monoclinic W<sub>5</sub>TaTi<sub>2</sub> (space group C2/m) by r²SCAN => density of states within about 0.2 eV of the Fermi energy 0.934 states/eV per atom